Calculated properties

According to PET-OMat-S (machine-learned potential), Ta2Hf2MoP5 (P-6m2) has an energy of formation of -0.93 eV per atom.
According to TM, Nb4TaW (P2/m) has a density of states within about 0.4 eV of the Fermi level of 1.187 states/eV per atom and an energy of mixing from Nb2W and Nb2Ta in the I4/mmm structure of 6.938 meV/atom.
At the PET-OMat-S (machine-learned potential) level, Mg3Y6AlIn2 (Immm) shows a volume of 26.0 Å³ per atom.
At the PET-OMat-S (machine-learned potential) level, zinc-blende CdS shows a mean lattice thermal conductivity at 300 K of 17.52 W/(m K) and a mean lattice thermal conductivity at 300 K with a single isotope of each element of 18.42 W/(m K). As measured, CdS (P63mc) has a thermal conductivity of 15.9 W/(m K) (287 K).
At the DFT-LDA level, Co4SiGe (P4/mmm) (remark: doubtful) shows a spin polarisation near the Fermi level of -37.74 % and a largest spin moment on one atom of 0.388 μB.
According to hybrid DFT (HSE06), RbI2 (I4/mmm) has an energy of formation of -1.19 eV per atom.
At the DFT (PBEsol) level, Be2ZnCdS4 (Pc) shows a mean electron mass of 0.28 electron masses.
At the DFT (r2SCAN) level, LaGaAl (P63/mmc) shows a density of states within about 0.2 eV of the Fermi level of 0.512 states/eV per atom, a shear modulus (Hill average) of 54.53 GPa, a Young's modulus (Hill average) of 129.6 GPa, an elastic constant C11 of 159.4 GPa, an elastic constant C12 of 38.56 GPa and an elastic constant C13 of 33.75 GPa.